Computed values

[r2SCAN-L] Fr2AgF6 [Fm-3m], neutral Cu interstitial, 36 atoms/cell (remark: doubtful: the average over energy may be far from the value at the Fermi level itself, and can even change the other way): density of states N(E) averaged over approximately EF ± 0.4 eV = 0.142 states/eV per atom
[PET-OMat-S (machine-learned potential)] CaLa2Ag6 [P6/mmm]: bulk elastic modulus = 47 GPa
[GGA-PBEsol] Cu2In3 [P-3m1], neutral Cu vacancy, 30 atoms/cell: density of states N(E) averaged over approximately EF ± 0.4 eV = 0.354 states/eV per atom
[BLYP] Ti2RuNiSb2 [I-42d]: calculated minimum direct energy gap = 0.625 eV
[vdW-DF-C09] Hf6ZrNbN8 [P3m1]: density of states N(E) averaged over approximately EF ± 0.4 eV = 0.261 states/eV per atom
[r2SCAN+D3(BJ)-ATM] In5NP4(11-20) surface [R3m], 8.1 Å thick: E_vac − E_CBM = 4.33 eV
[r²SCAN] γ-pentaniobium trisilicide, substitutional Na impurity at the Nb site (8-fold site), 1 out of 20: substitution energy E_sub = 3.06 eV
[r²SCAN] Hf4Mn [I4/m]: a = 7.807 Å, unit cell dimension c = 3.230 Å
[rVV10] W3MoS6Se2 [P-6m2], neutral W on the Se site, 36 atoms/cell (remark: doubtful: the moment doesn't fit the electron count, so bands are partly filled on this k-mesh): net spin magnetisation per cell = 0.879 μB, maximum spin magnetic moment on a single atom = 0.466 μB
[HSE] PdCu4 [C2/m], substitutional Au impurity at the Pd site, 1 out of 6: substitution energy E_sub = 0.38 eV
[GGA-PBEsol] Sc4Rh2CoPd [R-3m], (10-10) surface, 5.2 Å film: WF = 3.52 eV
[GGA-PBEsol] La2Ru3Ni [R-3m], neutral Ni vacancy, 24 atoms/cell: density of states N(E) averaged over approximately EF ± 0.4 eV = 0.950 states/eV per atom